Ag2Al [C2/m], (100)-oriented surface, 19.8 Å thick | r²SCAN | surface energy per unit area: 1.08 J/m2
Ga2Te5 [Cmc21], sheet, 2 layers | r²SCAN+D3(BJ) (remark: doubtful) | E_vac − E_CBM: 4.12 eV
MgCdZn4O6 [Pm], neutral V(O) (site 6 of 6), 24-atom cell, chemical potentials of the pure elements | MACE-MPA-0+D3(BJ) (machine-learned potential) | energy of formation: 3.75 eV
SrMgAl3 [I-4m2], neutral Mg-on-Al antisite (4-fold site), 45-atom cell, from the pure elements | r²SCAN-L (remark: doubtful: it includes the strain energy of another functional's geometry) | energy of formation: 0.32 eV
Co2HfSi2 [I4/mmm], Fe(Si), 1-in-10 replacement | OFR2 | density of electronic states g(E) within roughly 0.4 eV on either side of the Fermi level: 0.599 states/eV per atom
Fr5HF4 [I4/m], (110)-oriented surface, 13.7 Å thick | PBEsol | E_vac − E_CBM: 0.83 eV
VSnS4 [Imma], (110)-oriented surface, 7.4 Å thick | LDA (remark: doubtful) | magnetic moment: 0.11 μ_B/atom
HfTiInN [P-3m1], Fe substituting for Ti, 1 in 8 | r²SCAN | substitution energy: 2.52 eV
V3CrMn [C2/c] | HSE03 | density of electronic states g(E) within roughly 0.4 eV on either side of the Fermi level: 0.592 states/eV per atom
TiMnPdCd [Pmmm] | RPA@PBEsol (remark: doubtful: it includes the strain energy of another functional's geometry) | ΔE_mix vs. P4/mmm TiMn2Cd and P4/mmm TiPd2Cd: 5.668 meV per atom
NbMoW12Al2 [C2/m] | PBEsol | speed of sound (longitudinal, polycrystalline): 5.122 km s⁻¹ | aggregate shear-wave velocity V_S: 2.625 km s⁻¹ | Debye temperature from elastic wave velocities: 350.2 K
MgZr2, slab model of the (10-11) surface, approximately 14 Å thick, with Cd on the outermost Mg sites | r²SCAN | density of electronic states g(E) within roughly 0.2 eV on either side of the Fermi level: 0.752 states/eV per atom
Sc4Rh8Zn2CdGa [I4/mmm] | BEEF-vdW | average volume per atom: 15.8 Å^3/atom
K2NiF4-type SRO214, (001)-oriented surface, 19.0 Å thick | LDA | work function Φ: 2.75 eV
ZrNiB4 [Cmmm], (110)-oriented surface, 11.2 Å thick | TASK | work function Φ: 5.02 eV
LaRh6Ge3As [P-6m2], Al(Ge), 1-in-9 replacement | r²SCAN+rVV10+SOC | density of electronic states g(E) within roughly 0.4 eV on either side of the Fermi level: 0.373 states/eV per atom
Hf2WTiO8 [Cmm2], (010)-oriented surface, 10.1 Å thick | HISS | magnetic moment: 0.11 μ_B/atom
geikielite (magnesium titanium trioxide) [R-3], Co(Ti), 1-in-8 replacement | PBEsol | total magnetization of the cell: 1 μB | maximum local spin moment: 0.740 μB
RuPtP, slab model of the (110) surface, approximately 8 Å thick, with Ni on the outermost Pt sites | PBEsol | average nearest-neighbor distance: 2.298 Å | z_max − z_min of the atomic positions: 5.715 Å | distance from a substituted site to the nearest host atom in the film: 2.229 Å
ZrPdGe [Pnma], (001)-oriented surface, 15.4 Å thick | r²SCAN | average nearest-neighbor distance: 2.619 Å | distance between the top and bottom atomic planes of the slab: 14.02 Å | shortest nearest-neighbor distance: 2.512 Å
PbGe3 [I-42d] | LDA | density of electronic states g(E) within roughly 0.4 eV on either side of the Fermi level: 0.118 states/eV per atom
Ta3GeSi5 [C2], (001)-oriented surface, 13.2 Å thick | rev-vdW-DF2 | work function Φ: 4.71 eV
ScPt2Zn2Ga2 [R-3m] | PET-MAD-S 1.6 (machine-learned potential) | G_H: 28.86 GPa | Hill-averaged Young's modulus: 79.78 GPa | elastic stiffness constant C11: 180.2 GPa | elastic stiffness constant C12: 106.1 GPa | elastic stiffness constant C13: 68.49 GPa | elastic stiffness constant C33: 174.0 GPa
Ta3NbIr2Al6 [P3m1] | BEEF-vdW | ΔH_f: -0.59 eV/atom
β-uranium disilicide [P6/mmm], (11-20)-oriented surface, 8.0 Å thick | r²SCAN (remark: doubtful: it includes the strain energy of another functional's geometry) | surface energy per unit area: 1.07 J/m2
Ca3Gd4O9 [R3], Bi(Ca) (site 3 of 3), 1-in-6 replacement | MS1 (remark: doubtful: the run may have ended in a false, metastable or unconverged electronic or spin state) | total magnetization of the cell: 41 μB
Pd2Ag7 [P-31m] | r²SCAN+D3(BJ)-ATM+SOC (remark: doubtful) | density of electronic states g(E) within roughly 0.4 eV on either side of the Fermi level: 0.340 states/eV per atom
alpha-gadolinium(III) sulfide, (001)-oriented surface, 15.1 Å thick | HSE12 | E_vac − E_CBM: 3.22 eV
Y4IrAg3 [P4/mmm], (110) surface, 12.4 Å film | vdW-DF-C09 | theoretical E_g: 0.00 eV
TaW4Mo [P-3m1] | PET-OMAD-S (machine-learned potential) | bulk elastic modulus: 270 GPa
Pd7Cu4Ga [P-3m1], (10-10)-oriented surface, 3.7 Å thick | r²SCAN | density of electronic states g(E) within roughly 0.2 eV on either side of the Fermi level: 0.540 states/eV per atom
Nb2Pd9Sb [P4/mmm], neutral Pd(Nb), 24-atom cell, chemical potentials of the pure elements | HSE06 (remark: doubtful: it includes the strain energy of another functional's geometry) | energy of formation: 0.53 eV